Crystal & Case & Method & Remark & ΔE$_{mix}$ vs. isostructural 2D V$_{2}$Cl$_{3}$Br$_{3}$ and 2D V$_{2}$F$_{3}$Br$_{3}$ [meV/atom] \\
\hline
V2ClF2Br3 & sheet & r²SCAN & doubtful: the cell and its end members may not have kept one structure & -33.27 \\